First-principles data

Crystal	Space group	Method	Result
CaAg2As2	I4/mmm	DFT-r2SCAN	Bader partial charge averaged over Ca sites 1.47 e; Bader partial charge averaged over Ag sites 0.01 e; Bader partial charge averaged over As sites -0.75 e
ScHf3Mn8	Cm	DFT-r2SCAN	E_form -0.1 eV/atom
trigonal Cs3Sb2Cl9	P-3m1	r²SCAN+rVV10	modulus of elasticity in shear 8.5 GPa; Young's modulus of elasticity 21.5 GPa; Poisson ratio (ν) 0.27; density 3.55 g/cc; bulk modulus −V(∂P/∂V) 15.5 GPa; A^U 0.12
K4P4O8N4H4·4H2O	P21/c	DFT-r2SCAN	electron effective mass m_n* (density of states) 0.56 m₀; N_c at 300 K 1.1e+19 cm^-3; energy difference between the first and second conduction bands 0.79 eV; hole effective mass 46 m₀; m_dh* 17 m₀; valence band effective density of states N_v at 300 K 1.8e+21 cm^-3
LaAgSe2	P21/c	r²SCAN+rVV10	electron effective mass m_n* (density of states) 0.39 m₀; N_c at 300 K 6.2e+18 cm^-3; energy difference between the first and second conduction bands 0.84 eV; hole effective mass 0.45 m₀; m_dh* 0.62 m₀; valence band effective density of states N_v at 300 K 1.2e+19 cm^-3
Ag2AlBSe4	I-4	DFT-r2SCAN	hole effective mass in the ab plane 0.81 m₀; m_h* along c 1.7 m₀
Ba2GaAsO	P21/m	r²SCAN+rVV10 shifted to the HSE06 gap	calculated optical absorption onset relative to E_g 0.17 eV; direct-transition absorption onset at α = 10 × 10⁴ cm⁻¹ 1.65 eV; α_direct at λ = 589 nm 25 per μm; ideal solar cell efficiency for a 0.5 μm thick absorber with direct absorption only 6.0 %
Mg2NiRh	P4/mmm	DFT-r2SCAN	400–700 nm absorption cross section per volume of a sphere in water in the small-particle limit 25 μm²/μm³; 700–1350 nm absorption cross section per volume of a sphere in water in the small-particle limit 5.1 μm²/μm³